First-principles data

Task: estimate the r2SCAN result for Al2C4Ta3Ti3 (space group P3m1).
Answer: a 3.101 Å, lattice parameter c 18.71 Å, crystallographic density D_x 8.403 g/cm3 and mean nearest-neighbour distance 2.259 Å

Task: estimate the PBEsol result for BiLi2NbO6 (space group R3) (+1.5% isotropic strain within the (0001) plane).
Answer: a 5.426 Å, lattice parameter c 14.22 Å, crystallographic density D_x 5.659 g/cm3, mean nearest-neighbour distance 2.028 Å, minimum first-shell coordination distance d_min of Nb 1.908 Å and longest center-to-vertex distance in the Nb coordination polyhedron 2.125 Å

Task: estimate the PBE0@PBE result for a sheet of CdTeMoO6 (+1.5% uniaxial strain in its plane, at right angles to a shortest lattice vector).
Answer: calculated minimum direct band gap 5.535 eV

Task: estimate the revTPSS result for InAlPSb (space group Pmm2) (at 1.5 GPa).
Answer: density of states N(E) averaged over approximately E_F ± 0.2 eV 0.359 states/eV per atom and avg. Fermi velocity v_F 9.535 10⁵ m/s

Q: What does r2SCAN give for AlLaNbO6Pb (space group F-43m) (+1% isotropic strain within the (111) plane)?
A: The V/N is 12 Å3/atom.

Task: estimate the PBEsol result for C2SiV (space group P3m1) (-0.8% isotropic strain within the (0001) plane).
Answer: V/N 11 Å3/atom

Q: What does PBEsol give for MnPtNi6 (space group Fm-3m) (-0.75% uniaxial strain along [001])?
A: The density of states N(E) averaged over approximately E_F ± 0.2 eV is 1.228 states/eV per atom, the maximum local spin moment is 3.421 μ_B, the strain energy per atom is 0.341 meV atom⁻¹ and the tension-positive uniaxial stress is -1.259 GPa.

Task: estimate the rev-vdW-DF2 result for SnReS3Se (space group P3m1).
Answer: density of states N(E) averaged over approximately E_F ± 0.2 eV 0.429 states/eV per atom